compound; space group; theory; result
(NH4)2S4; C2; G0W0 with the Bethe-Salpeter equation (from r2SCAN); "theoretical G0W0+BSE optical gap 2.88 eV; lowest zero-momentum exciton energy E_X (G0W0/BSE) 2.90 eV; theoretical exciton binding energy included in the optical gap 1.38 eV"
BeHF; Aem2; r2SCAN+rVV10; V/N 9.9 Å3/atom